Simulation summary

LDA on PBEsol geometries run on Ru (#194), tantalum atoms randomly occupying ruthenium lattice sites, 3.1 defects per 100 lattice sites finished: density of states at the Fermi level = 0.81 states/(eV atom)
PBEsol on rescaled r2SCAN geometries run on NiSi (Pnma), free-standing 1.28 nm thick (100) film, 20 atomic layers, both faces Si-terminated and cut 0.87 Å above the next Ni layer, with 5.4 N atoms/nm² adsorbed in an ordered layer on the top face (remark: partly reconstructed from the ideal cut; functionals differ widely on its moments) finished: density of states at the Fermi energy per conductor atom = 0.476 states/(eV atom)